α-Sn₂Co₃
functional: GGA-PBEsol
bulk modulus: 171 GPa

Nb2O5 (Pmmn)
functional: Boltzmann equation in r2SCAN
share of the lattice thermal conductivity that is tunnelling between modes at 300 K by the Boltzmann equation in r2SCAN: 5.03 %
ratio of the lattice thermal conductivity in r2SCAN at 300 K in the best direction to that in the worst: 2
lattice thermal conductivity in r2SCAN at 300 K in the worst direction: 5.35 W/(m K)
mean width of the phonons, as a share of their frequency, in r2SCAN at 300 K: 2.7 %
mean lattice thermal conductivity at 300 K by the Boltzmann equation in r2SCAN: 8.59 W/(m K)
expt.: Nb2O5 (amorphous): thermal conductivity 1 W/(m K) (film, 298 K, before heating, picosecond thermoreflectance)

Ruddlesden–Popper Ti₃Sr₄O₁₀
functional: r2SCAN, harmonic
lowest optical phonon at Γ (negative if imaginary) by r2SCAN: 52 cm⁻¹
highest phonon at Γ without the LO shift by r2SCAN: 737 cm⁻¹
lowest phonon among the waves that double the cell (negative if imaginary) by r2SCAN: 12 cm⁻¹
most imaginary phonon (negative, or 0 if there is none) by r2SCAN: 0 cm⁻¹
top of the phonon spectrum by r2SCAN: 831 cm⁻¹
mean phonon frequency by r2SCAN: 310 cm⁻¹

Ti4PbC3 (P63/mmc)
functional: r²SCAN
bulk modulus: 175 GPa

tetragonal PdNa₂H₂ (I4/mmm)
functional: r2SCAN+rVV10
formation energy: -0.30 eV per atom

tetragonal ordered Mg₀.₂₅Cd₀.₂₅Zn₀.₅S (I-42m), (001) surface
functional: r²SCAN
surface energy: 0.70 J/m²

CuGeAsTe (Pca21)
functional: HSE06
formation energy: -0.12 eV per atom

trigonal ZnFe₂ (P-3m1)
functional: r²SCAN
volume: 12.1 Å³ per atom

rhombohedral Y₄As₃ (R-3m)
functional: r²SCAN
magnetic moment: 0.00 μB per atom

Ta3Ir4Al (P4/mmm)
functional: r²SCAN
magnetic moment: 0.00 μB per atom

LuCuAsO (P4/nmm), (101) surface
functional: r²SCAN
work function: 3.20 eV

tetragonal AgBaO₂ (P4/mmm)
functional: r²SCAN
least plasma energy over polarisations: 0.41 eV
ratio of the second-greatest to the greatest of the three principal plasma energies: 1
share of sunlight that a flat surface absorbs: 55 %
transmittance of daylight through a film 10 nm thick: 89 %
plasmonic quality −ε1/ε2 at 633 nm: 0.00
reflectance at 633 nm: 44 %

monoclinic Sn₂AgNa₃O₆ (C2/m)
functional: r2SCANh, of the electrons alone, at long wavelengths
birefringence: 0.219
refractive index: 1.863

Hf3GaN (Cmcm)
functional: r2SCAN+rVV10, for the best-conducting or the mean polarisation
remark: above a zero of ε1 at 1.62 eV that is too damped to count
energy of the lowest plasmon for the best-conducting or the mean polarisation: 16.90 eV

hexagonal RuScSi
functional: r²SCAN
bulk modulus: 170 GPa

tetragonal V₂O₅ (P4/n)
functional: r²SCAN
electronic permittivity: 5.37
lowest optical vibration: 96 cm⁻¹
highest vibration at Γ, with the longitudinal shift: 1069 cm⁻¹
largest principal refractive index: 2.47
largest principal Born charge of V: 8.08 e
expt.: V2O5 (Pmmn): electronic permittivity 4

BaPd2In (Pmmn)
functional: r²SCAN
density: 7.45 g/cm³
energy above competing phases: -15 meV/atom
cohesive energy: 3.86 eV/atom
states at Fermi level: 0.34 per eV per atom

rhombohedral Sn₂Ni₃Mg₂ (R3m)
functional: r2SCAN+rVV10, with independent particles
film's extinction coefficient k at 248 nm: 1.98
film's refractive index n at 248 nm: 2.09

orthorhombic InAsSe (Pnma)
functional: vdW-DF-cx
density: 5.76 g/cm³
energy above competing phases: 45 meV/atom

Ba3Ta4O12 (Im-3m)
functional: r²SCAN
volume: 13.9 Å³ per atom

PtInGe (F-43m)
functional: r2SCAN+rVV10
volume: 19.9 Å³ per atom

hexagonal Zn₅Pr (P6/mmm)
functional: r2SCAN, with independent particles
film's extinction coefficient k at 365 nm: 3.68
film's refractive index n at 365 nm: 2.37

monoclinic CoCuBr₄ (P2/m)
functional: r²SCAN
largest atomic moment: 2.59 μB
magnetisation: 0.00 T
lead of parallel spins over the best other order: -5 meV per magnetic atom

orthorhombic MgC₄N₂H₄Cl₂ (Cmmm), (010) surface
functional: r²SCAN
surface energy: 0.07 J/m²